At the r²SCAN level, H1 I1 Li2 O1 (No. 62) shows a band gap pressure coefficient of 189 meV/GPa, a calculated volume deformation potential of the band gap aV of -3.06 eV, a calculated derivative of the smallest direct gap with respect to ln V of -3.17 eV and a bulk modulus under hydrostatic loading of 16.2 GPa. According to r²SCAN+rVV10, Cu1 In3 P2 Te2 (No. 115) has a band gap pressure coefficient of 71.6 meV/GPa, a calculated volume deformation potential of the band gap aV of -4.36 eV, a calculated derivative of the smallest direct gap with respect to ln V of -4.36 eV and a bulk modulus under hydrostatic loading of 60.8 GPa. When TaSe2 (phase not stated) is measured, the bulk modulus is 44 GPa. At the r²SCAN+rVV10 level, 3R-tantalum diselenide shows a band gap pressure coefficient of -16.3 meV/GPa, a calculated volume deformation potential of the band gap aV of 0.59 eV, a calculated derivative of the smallest direct gap with respect to ln V of 0.38 eV, a volume dependence of the magnetic moment, ∂ln m/∂ln V of 0.61 and a bulk modulus under hydrostatic loading of 36.0 GPa. At the r²SCAN+rVV10 level, Ge3 Se1 Te2 (No. 164) shows a band gap pressure coefficient of -76.3 meV/GPa, a calculated volume deformation potential of the band gap aV of 4.49 eV, a calculated derivative of the smallest direct gap with respect to ln V of 4.49 eV and a bulk modulus under hydrostatic loading of 58.8 GPa. Measurements on TaO2F (Pm-3m) find a bulk modulus of 36 GPa. According to r²SCAN, tantalum dioxyfluoride (TaO2F) (No. 74) has a band gap pressure coefficient of 10.9 meV/GPa, a calculated volume deformation potential of the band gap aV of -2.01 eV, a calculated derivative of the smallest direct gap with respect to ln V of -2.01 eV and a bulk modulus under hydrostatic loading of 184 GPa. According to r²SCAN, Ba4 O12 Ru3 Ti1 (No. 166) has a band gap pressure coefficient of -11.3 meV/GPa, a calculated volume deformation potential of the band gap aV of 1.50 eV, a calculated derivative of the smallest direct gap with respect to ln V of 1.00 eV, a volume dependence of the magnetic moment, ∂ln m/∂ln V of 0.68 and a bulk modulus under hydrostatic loading of 133 GPa. According to r²SCAN+U, Tutton salt K2Co(SO4)2·6H2O has a band gap pressure coefficient of -19.6 meV/GPa, a calculated volume deformation potential of the band gap aV of 0.55 eV, a calculated derivative of the smallest direct gap with respect to ln V of 0.53 eV, a volume dependence of the magnetic moment, ∂ln m/∂ln V of -0.01 and a bulk modulus under hydrostatic loading of 27.8 GPa. According to r²SCAN+rVV10, Ag2 Ba1 S1 Se3 Si1 (No. 8) has a band gap pressure coefficient of -17.0 meV/GPa, a calculated volume deformation potential of the band gap aV of 0.79 eV, a calculated derivative of the smallest direct gap with respect to ln V of 3.13 eV and a bulk modulus under hydrostatic loading of 46.7 GPa. According to r²SCAN+rVV10, C9H14O4S (No. 2) has a band gap pressure coefficient of -27.4 meV/GPa, a calculated volume deformation potential of the band gap aV of 0.35 eV, a calculated derivative of the smallest direct gap with respect to ln V of 0.29 eV and a bulk modulus under hydrostatic loading of 12.8 GPa. According to r²SCAN+rVV10, CsGd2Ag3Se5 (Cmcm) has a band gap pressure coefficient of 10.8 meV/GPa, a calculated volume deformation potential of the band gap aV of -0.52 eV, a calculated derivative of the smallest direct gap with respect to ln V of -0.52 eV, a volume dependence of the magnetic moment, ∂ln m/∂ln V of 0.01 and a bulk modulus under hydrostatic loading of 47.8 GPa. At the r²SCAN+rVV10 level, Ag1 K2 P1 (No. 63) shows a band gap pressure coefficient of 3.6 meV/GPa, a calculated volume deformation potential of the band gap aV of -0.10 eV, a calculated derivative of the smallest direct gap with respect to ln V of 0.49 eV and a bulk modulus under hydrostatic loading of 27.2 GPa. At the r²SCAN+rVV10 level, C4H5ON2Br (No. 2) shows a band gap pressure coefficient of -198 meV/GPa, a calculated volume deformation potential of the band gap aV of 2.31 eV, a calculated derivative of the smallest direct gap with respect to ln V of 2.31 eV and a bulk modulus under hydrostatic loading of 11.6 GPa. According to r²SCAN, Ca3 Ge1 N3 (No. 148) has a band gap pressure coefficient of -24.2 meV/GPa, a calculated volume deformation potential of the band gap aV of 1.99 eV, a calculated derivative of the smallest direct gap with respect to ln V of 0.96 eV and a bulk modulus under hydrostatic loading of 82.1 GPa. At the r²SCAN level, Ag1 As2 O7 Pd1 (No. 5) shows a band gap pressure coefficient of 28.6 meV/GPa, a calculated volume deformation potential of the band gap aV of -2.69 eV, a volume dependence of the magnetic moment, ∂ln m/∂ln V of 1.56 and a bulk modulus under hydrostatic loading of 94.1 GPa. At the r²SCAN level, K4P2Se6·4H2O (No. 64) shows a band gap pressure coefficient of 79.9 meV/GPa, a calculated volume deformation potential of the band gap aV of -1.57 eV, a calculated derivative of the smallest direct gap with respect to ln V of -1.51 eV and a bulk modulus under hydrostatic loading of 19.7 GPa. According to r²SCAN, As1 Bi1 Ir1 (No. 14) has a band gap pressure coefficient of 14.7 meV/GPa, a calculated volume deformation potential of the band gap aV of -1.91 eV, a calculated derivative of the smallest direct gap with respect to ln V of -2.03 eV and a bulk modulus under hydrostatic loading of 130 GPa.